Computed values

Crystal & Space group & Functional & Result \\
\hline
In$_2$Ag$_2$TeSe$_3$ & C2, monoclinic & HSE06 with independent particles, at long wavelengths & HSE06 independent-particle birefringence in the long-wavelength limit 0.022; long-wavelength refractive index (HSE06-IPA) 2.66 \\
ScCrB$_2$O$_6$ & R$\bar{3}$, rhombohedral & r2SCAN, with HSE06's ε∞ & maximum phonon frequency ω$_{max}$ at Γ (with NAC) 1394 cm⁻¹; static birefringence 0.126 \\